Computed values

At the PBEsol level, Bi_{Se} (next to 1 Pt and 2 Sn) in SnPtSe₄ (P2/m) (1 in 16) (remark: doubtful: it includes the strain energy of another functional's geometry) shows a ΔE_sub of 0.97 eV. At the PBE+D3(BJ) level, a free-standing 2D crystal of TiSn₃S₇Se (Cm) (2 layers) shows a cleaving energy of 0.36 J/m2. At the PBE+D3(BJ) level, HfVS4 (C2/m) shows a mean density of states in a window of roughly ±0.2 eV centred on E_F of 0.473 states/eV per atom, a spin polarization P close to the Fermi level of 83.77 % and a largest single-site spin moment (m_max) of 0.929 μ_B. At the LDA level, the (010) facet of In₂SbBi (P2₁/m) (4.8 Å film) (remark: doubtful: it includes the strain energy of another functional's geometry) shows an E_surf of 0.48 J/m2. According to r2SCAN, Sc₃InGa₂N₆ (Cm) has an electron effective mass of 0.49 m0. At the PW91 level, a neutral Ga-on-P antisite in Ga4As3P (P-43m) (32-atom cell) (remark: doubtful: the moment doesn't fit the electron count, so bands are partly filled on this k-mesh) shows a cell spin magnetic moment of 0.889 μ_B and a largest single-site spin moment (m_max) of 0.089 μ_B. At the r2SCAN level, a (0001)-oriented slab of Co (about 14 Å thick, with Fe for the outermost Co) shows a work function Φ of 4.86 eV. At the PBEsol level, the (11-20) facet of ordered Si₀.₅Ge₀.₂₅Sn₀.₂₅ (R3m) (6.1 Å film, hydrogen-capped) shows a distance between the slab's top and bottom atomic planes, not counting H of 4.292 Å and a smallest separation between two non-hydrogen atoms of 2.361 Å. According to PBEsol, ZnCdGa₄O₈ (F-43m) has a bulk elastic modulus of 179 GPa. At the GLLB-SC level, a free-standing 2D crystal of ordered GaSe₀.₇₅S₀.₂₅ (Cm) (1 layer) shows an electron effective mass of 0.28 m0. At the LDA level, CuCrSe₂ (R3m) shows a mean density of states in a window of roughly ±0.4 eV centred on E_F of 0.244 states/eV per atom, a spin polarization P close to the Fermi level of 70.81 % and a largest single-site spin moment (m_max) of 2.977 μ_B. At the HSE06+D3(BJ)-ATM level, the (11-20) facet of ordered In₀.₄Al₀.₆Sb (R3m) (9.0 Å film) shows a calculated direct gap E_g,dir of 1.681 eV. At the PBEsol level, the (100) facet of Y₂Si₃N₄O₃ (P-42₁m) (11.4 Å film) shows an E_surf of 2.60 J/m2. At the r2SCAN+rVV10 level, BeCdSn₂P₄ (I-4) shows a cell volume per atom of 22.3 Å³/atom. According to MACE-MPA-0 (machine-learned potential), Zr_{Sc} (site 2 of 2) in YSc₂InN₄ (I-4m2) (1 in 8) has a ΔE_sub of 0.05 eV. According to r2SCAN, the (100) surface of RuCuAl4 (I422) (8.9 Å film) has a ⟨d_NN⟩ of 2.507 Å, a slab thickness d between the centres of the outermost atoms of 7.226 Å and a minimum distance between any two atoms of 2.473 Å. At the PBE level, neutral V_{C} in NbC (I4/mmm) (under +1.6% of biaxial strain in the (001) plane, 32-atom cell) shows a mean density of states in a window of roughly ±0.4 eV centred on E_F of 0.377 states/eV per atom. At the PBE level, the (100) facet of Y₂ScInN₄ (I4/mmm) (7.2 Å film) shows an E_surf of 0.88 J/m2. At the PBE level, neutral Cᵢ in hexagonal Ta₅Si₃ (32-atom cell, Ta-rich) (remark: doubtful: it includes the strain energy of another functional's geometry) shows a formation energy of -2.79 eV. At the r2SCAN level, neutral Hᵢ in Ge₂SiC (Pmn2₁) (32-atom cell) shows a mean density of states in a window of roughly ±0.4 eV centred on E_F of 0.229 states/eV per atom. According to MACE-MPA-0 (machine-learned potential), Sc_{Sr} in SrCd₂As₂ (P-3m1) (under +1.2% of biaxial strain in the (0001) plane (on the ordered crystal's own axes), 1 in 6) has a ΔE_sub of 1.34 eV. According to HSE06@PBE, a (100) film of HfO2 (about 10 Å thick, with Se for the outermost O) has an ionisation energy of 5.72 eV. According to r2SCAN, W2MoSi6 (C222) (remark: doubtful: it includes the strain energy of another functional's geometry) has a ΔE_f of -0.31 eV per atom. At the PBE level, a neutral O interstitial in MoWO6 (P4mm) (32-atom cell) shows a largest displacement magnitude among host-lattice atoms of 0.218 Å.